We ran DFT (r2SCAN) on Bi2CdO2Se2 (No. 137) and found that its electric field gradient Vzz at O is -0.56 ×10²¹ V/m², its ηQ(O) is 0.62, its magnitude of e²qQ/h at the O site is 0.348 MHz, its position of the highest-frequency peak in the oxygen NQR spectrum is 0.098 MHz, its electric field gradient Vzz at Se is -12.7 ×10²¹ V/m² and its ηQ(Se) is 0.19.
When La3Ru2Sn7 (Cmmm) is calculated with DFT (r2SCAN), the electric field gradient Vzz at Ru is -2.29 ×10²¹ V/m², the ηQ(Ru) is 0.17, the magnitude of e²qQ/h at the Ru site is 25.5 MHz and the position of the highest-frequency peak in the ruthenium NQR spectrum is 7.59 MHz.
When Rb5I4Br (Immm) is calculated with r²SCAN+rVV10, the electric field gradient Vzz at Br is -1.47 ×10²¹ V/m², the ηQ(Br) is 0.28, the magnitude of e²qQ/h at the Br site is 11.0 MHz and the position of the highest-frequency peak in the bromine NQR spectrum is 5.56 MHz.
We ran DFT (r2SCAN) on Rh3Cu (No. 12) and found that its electric field gradient Vzz at Cu is -0.76 ×10²¹ V/m², its ηQ(Cu) is 0.49, its magnitude of e²qQ/h at the Cu site is 4.03 MHz and its position of the highest-frequency peak in the copper NQR spectrum is 2.10 MHz.
We ran DFT (r2SCAN) on Ba2UBe2P4 (No. 12) and found that its electric field gradient Vzz at Ba is -5.06 ×10²¹ V/m², its ηQ(Ba) is 0.07, its magnitude of e²qQ/h at the Ba site is 28.9 MHz, its position of the highest-frequency peak in the barium NQR spectrum is 14.5 MHz, its electric field gradient Vzz at Be is 0.09 ×10²¹ V/m² and its ηQ(Be) is 0.86.
When Zr2NiSb2 (No. 194) is calculated with DFT (r2SCAN), the electric field gradient Vzz at Zr is -2.70 ×10²¹ V/m², the ηQ(Zr) is 0.00, the magnitude of e²qQ/h at the Zr site is 11.5 MHz, the position of the highest-frequency peak in the zirconium NQR spectrum is 3.44 MHz, the electric field gradient Vzz at Ni is -3.92 ×10²¹ V/m² and the ηQ(Ni) is 0.00.
We ran r²SCAN+rVV10 on C16H19IO3S (No. 2) and found that its electric field gradient Vzz at S is -2.71 ×10²¹ V/m², its ηQ(S) is 0.50, its magnitude of e²qQ/h at the S site is 4.54 MHz, its position of the highest-frequency peak in the sulfur NQR spectrum is 2.36 MHz, its electric field gradient Vzz at I is 108 ×10²¹ V/m² and its ηQ(I) is 0.03.
When CeNiScSe3 (No. 63) is calculated with DFT (r2SCAN), the electric field gradient Vzz at Ni is 1.62 ×10²¹ V/m², the ηQ(Ni) is 0.14, the magnitude of e²qQ/h at the Ni site is 6.35 MHz, the position of the highest-frequency peak in the nickel NQR spectrum is 3.18 MHz, the electric field gradient Vzz at Sc is -1.36 ×10²¹ V/m² and the ηQ(Sc) is 0.58.
When NaBa4B3N6 (No. 229) is calculated with DFT (r2SCAN), the electric field gradient Vzz at Na is 0.00 ×10²¹ V/m², the electric field gradient Vzz at Ba is -9.63 ×10²¹ V/m², the ηQ(Ba) is 0.00, the magnitude of e²qQ/h at the Ba site is 55.0 MHz, the position of the highest-frequency peak in the barium NQR spectrum is 27.5 MHz and the electric field gradient Vzz at B is -3.40 ×10²¹ V/m².
We ran DFT (r2SCAN) on Ni3Cu2Zn2 (C2/m) and found that its electric field gradient Vzz at Cu is -1.57 ×10²¹ V/m², its ηQ(Cu) is 0.44, its magnitude of e²qQ/h at the Cu site is 8.34 MHz, its position of the highest-frequency peak in the copper NQR spectrum is 4.30 MHz, its electric field gradient Vzz at Zn is 1.52 ×10²¹ V/m² and its ηQ(Zn) is 0.03.
When Li2Fe(PO4)2 (P-1) is calculated with r²SCAN+U, the electric field gradient Vzz at Li is -0.097 ×10²¹ V/m², the ηQ(Li) is 0.46, the magnitude of e²qQ/h at the Li site is 0.094 MHz, the position of the highest-frequency peak in the lithium NQR spectrum is 0.049 MHz, the electric field gradient Vzz at Fe is 1.57 ×10²¹ V/m² and the ηQ(Fe) is 0.92.
When BaCaN (P3m1) is calculated with r²SCAN+rVV10, the electric field gradient Vzz at Ba is -16.2 ×10²¹ V/m², the ηQ(Ba) is 0.00, the magnitude of e²qQ/h at the Ba site is 92.5 MHz, the position of the highest-frequency peak in the barium NQR spectrum is 46.2 MHz, the electric field gradient Vzz at Ca is 1.19 ×10²¹ V/m² and the ηQ(Ca) is 0.00.
When Ti2WRu (No. 123) is calculated with DFT (r2SCAN), the electric field gradient Vzz at Ru is -2.87 ×10²¹ V/m², the ηQ(Ru) is 0.00, the magnitude of e²qQ/h at the Ru site is 32.0 MHz and the position of the highest-frequency peak in the ruthenium NQR spectrum is 9.59 MHz.
When ordered ScTe0.2Se0.8 (No. 71) is calculated with DFT (r2SCAN), the electric field gradient Vzz at Te is -5.56 ×10²¹ V/m² and the ηQ(Te) is 0.90.
We ran r²SCAN+rVV10 on AgS2 (No. 12) and found that its electric field gradient Vzz at Ag is 13.3 ×10²¹ V/m² and its ηQ(Ag) is 0.01.
When TlH2AsO4 (I-42d) is calculated with DFT (r2SCAN), the electric field gradient Vzz at Tl is -2.97 ×10²¹ V/m², the ηQ(Tl) is 0.00, the electric field gradient Vzz at H is 0.45 ×10²¹ V/m², the ηQ(H) is 0.18, the magnitude of e²qQ/h at the H site is 0.031 MHz and the position of the highest-frequency peak in the hydrogen NQR spectrum is 0.025 MHz.
We ran r²SCAN+rVV10 on Rb2NaGaBi2 (No. 72) and found that its electric field gradient Vzz at Bi is -53.3 ×10²¹ V/m², its ηQ(Bi) is 0.24, its magnitude of e²qQ/h at the Bi site is 544 MHz and its position of the highest-frequency peak in the bismuth NQR spectrum is 90.3 MHz.
When MnScInBr6 (P312) is calculated with r²SCAN+U+rVV10, the electric field gradient Vzz at Mn is -0.10 ×10²¹ V/m², the ηQ(Mn) is 0.00, the magnitude of e²qQ/h at the Mn site is 0.797 MHz, the position of the highest-frequency peak in the manganese NQR spectrum is 0.239 MHz, the electric field gradient Vzz at Sc is -0.144 ×10²¹ V/m² and the ηQ(Sc) is 0.00.
When PdSeBr3 (No. 15) is calculated with r²SCAN+rVV10, the electric field gradient Vzz at Se is -49.3 ×10²¹ V/m² and the ηQ(Se) is 0.57.
When BaRh2Si9 (C2/c) is calculated with DFT (r2SCAN), the electric field gradient Vzz at Ba is -0.50 ×10²¹ V/m², the ηQ(Ba) is 0.73, the magnitude of e²qQ/h at the Ba site is 2.87 MHz and the position of the highest-frequency peak in the barium NQR spectrum is 1.56 MHz.
When Ta2WSeS5 (No. 8) is calculated with r²SCAN+rVV10, the electric field gradient Vzz at Ta is -14.8 ×10²¹ V/m², the ηQ(Ta) is 0.26, the magnitude of e²qQ/h at the Ta site is 1136 MHz, the position of the highest-frequency peak in the tantalum NQR spectrum is 242 MHz, the electric field gradient Vzz at W is -17.1 ×10²¹ V/m² and the ηQ(W) is 0.01.
When Gd2SiI2 (No. 164) is calculated with r²SCAN+rVV10, the electric field gradient Vzz at Gd is 0.132 ×10²¹ V/m², the ηQ(Gd) is 0.70, the magnitude of e²qQ/h at the Gd site is 4.05 MHz, the position of the highest-frequency peak in the gadolinium NQR spectrum is 2.18 MHz, the electric field gradient Vzz at Si is -0.093 ×10²¹ V/m² and the ηQ(Si) is 0.28.
We ran DFT (r2SCAN) on La3Rh3Si2 (No. 62) and found that its electric field gradient Vzz at Si is -1.98 ×10²¹ V/m² and its ηQ(Si) is 0.75.
We ran DFT (r2SCAN) on ordered Sr0.5Ca0.5Ga0.5Al0.5 (No. 38) and found that its electric field gradient Vzz at Al is -1.33 ×10²¹ V/m², its ηQ(Al) is 0.82, its magnitude of e²qQ/h at the Al site is 4.72 MHz and its position of the highest-frequency peak in the aluminum NQR spectrum is 1.29 MHz.
We ran DFT (r2SCAN) on Cr4ZnC2As (P-6m2) and found that its electric field gradient Vzz at As is -12.1 ×10²¹ V/m², its ηQ(As) is 0.00, its magnitude of e²qQ/h at the As site is 91.1 MHz and its position of the highest-frequency peak in the arsenic NQR spectrum is 45.5 MHz.
We ran DFT (r2SCAN) on Sc6Mg5Sn (No. 65) and found that its electric field gradient Vzz at Sn is 1.32 ×10²¹ V/m² and its ηQ(Sn) is 0.26.
We ran r²SCAN+U on perovskite InCrO3 and found that its electric field gradient Vzz at In is -9.46 ×10²¹ V/m², its ηQ(In) is 0.48, its magnitude of e²qQ/h at the In site is 177 MHz, its position of the highest-frequency peak in the indium NQR spectrum is 28.9 MHz, its electric field gradient Vzz at Cr is 2.33 ×10²¹ V/m² and its ηQ(Cr) is 0.24.
We ran r²SCAN+rVV10 on BaAu2Br8 (No. 97) and found that its electric field gradient Vzz at Ba is 4.66 ×10²¹ V/m², its ηQ(Ba) is 0.00, its magnitude of e²qQ/h at the Ba site is 26.6 MHz, its position of the highest-frequency peak in the barium NQR spectrum is 13.3 MHz, its electric field gradient Vzz at Br is 59.6 ×10²¹ V/m² and its ηQ(Br) is 0.21.
We ran r²SCAN+rVV10 on La6PtSe2S3 (No. 12) and found that its electric field gradient Vzz at Se is 1.23 ×10²¹ V/m² and its ηQ(Se) is 0.18.
When MgZr2Ta (Pmmm) is calculated with DFT (r2SCAN), the electric field gradient Vzz at Mg is 0.46 ×10²¹ V/m², the ηQ(Mg) is 0.77, the magnitude of e²qQ/h at the Mg site is 2.19 MHz, the position of the highest-frequency peak in the magnesium NQR spectrum is 0.602 MHz, the electric field gradient Vzz at Zr is 2.47 ×10²¹ V/m² and the ηQ(Zr) is 0.44.
We ran r²SCAN+rVV10 on Tl2Zr2SnSe6 (C2/m) and found that its electric field gradient Vzz at Tl is -6.11 ×10²¹ V/m², its ηQ(Tl) is 0.09, its electric field gradient Vzz at Zr is -0.88 ×10²¹ V/m², its ηQ(Zr) is 0.94, its magnitude of e²qQ/h at the Zr site is 3.73 MHz and its position of the highest-frequency peak in the zirconium NQR spectrum is 0.997 MHz.
When ScPtGaGe (No. 38) is calculated with DFT (r2SCAN), the electric field gradient Vzz at Ga is 4.79 ×10²¹ V/m², the ηQ(Ga) is 0.26, the magnitude of e²qQ/h at the Ga site is 19.8 MHz, the position of the highest-frequency peak in the gallium NQR spectrum is 10.0 MHz, the electric field gradient Vzz at Ge is -3.81 ×10²¹ V/m² and the ηQ(Ge) is 0.64.